Q: What does r²SCAN give for Ga$_{15}$RuON$_{15}$ (Cm)?
A: The net moment is 0.0 μB per atom.